Computed values

formula  symmetry  case  functional  remark  result
gas-phase reaction V(NtBu)(OEt)3 → V(NtBu)(OEt)2 + OEt  -  -  a collision-limit estimate on ωB97M-V//PBE0-D3(BJ)  not checked against measurements; unsure, as CCSD(T) disagrees  log10 k∞ (s⁻¹), upper bound, 200 °C -14.7; log10 k∞ (s⁻¹), upper bound, 300 °C -8.3; log10 k∞ (s⁻¹), upper bound, 400 °C -3.9
amorphous Ga-Zn-O with Ga:Zn = 1:5  -  hydroxyl's O at interstitial H (charge +1)  HSE06 on r2SCAN geometries  such values missed their lab check; a learned potential made the glass; some sites include a lasting rearrangement of the glass  mean absolute ¹⁷O NQCC (C_Q) of 8 oxygen sites 5.88 MHz; ¹⁷O NMR quadrupolar coupling magnitude abs(C_Q), lowest of 8 sites 4.38 MHz; maximum absolute nuclear quadrupole coupling constant C_Q of oxygen-17 among 8 sites 6.72 MHz; site-to-site variation in the absolute ¹⁷O quadrupole coupling constant C_Q (1σ, 8 sites) 0.97 MHz
amorphous SiC:H dielectric whose H atomic fraction is 42% (represented by Si40C44H60)  -  reaction Si-CH3 + H2 → Si-H + CH4 of one molecule with one Si-CH3 bond, at one 1.86 Å bond picked as typical, with the attacked Si bonded to 4 C, and the leaving C to 3 H and 1 Si at angles of 107°, 113° and 114° to the bond, at the transition state  r2SCAN+rVV10  the glass is a bond-switching model; other bonds change too  Bader charge on Si at the site of attack 2.74 e; atoms-in-molecules (AIM) net charge of the leaving carbon -0.53 e; Bader charge on the attacking H atom of the molecule -0.46 e; Bader charge q(H) of the transferred atom 0.12 e
Lu-doped zinc-blende Al0.83Sc0.17N (8.33% of cations replaced)  -  zero external stress, random alloy modelled by one Al36Sc8Lu4N48 SQS  r2SCAN+rVV10  -  Q_Bader(Al), mean 2.48 e; Q_Bader(Sc), mean 1.86 e; Q_Bader(Lu), mean 1.90 e; Q_Bader(N), mean -2.33 e
tetragonal GeO2  -  C atom occupying an O lattice site  HSE  a further charge may be stable  most positive thermodynamically stable charge state 0.00 e; lowest stable net charge -1 e
monoclinic ordered Ga0.125Al0.875N  Cm  Co atom occupying an Al lattice site, chemically ordered alloy, 2a site, 4 N neighbors, mean bond length 1.90 Å  DD-RSH-CAM  this method missed its lab check  most positive thermodynamically stable charge state 1 e; lowest stable net charge -1 e
(111)-oriented silicon in which every top surface atom carries one F atom  -  etch step (*Si)3SiF + HCl(g) → (*Si)2SiClF + *SiH (HCl breaking the Si-Si back bond), 1.15 nm² slab model  r2SCAN+rVV10  its k-points omit Γ, so the gap may be too wide  position of the slab's highest filled level prior to reaction, with the vacuum level set to zero -6.83 eV; position of the slab's lowest empty level prior to reaction, with the vacuum level set to zero -5.54 eV
Re(0001) with a terrace Cl density of 5.7 per nm²  -  etch step *ReCl3 + *Cl → ReCl4(g) (the Re is an adatom, and takes Cl from the terrace), A = 1.05 nm² per surface cell  r2SCAN+rVV10  the open-shell product is less sure  ZPE correction to ΔEr to the separated products -0.04 eV